Simulation summary

The reaction Zr* + 4 F* + 3 SiH4(g) → Zr vacancy + ZrH3F(g) + 3 SiH3F(g) at a top Zr atom (originally bonded to 6 F; already out on the surface, 6.4 Å from its lattice site) on fluorinated m-ZrO2(-111) with 18.0 F/nm² (reconstructed surface, 1.33 nm² cell) was studied in r2SCAN+rVV10 (remark: this method missed its lab check on which materials etch; the surface has many rebuilt forms, and lower ones may exist; the surface is metastable, as it has a lower form), where its overall reaction energy per atom removed equals 6.16 eV.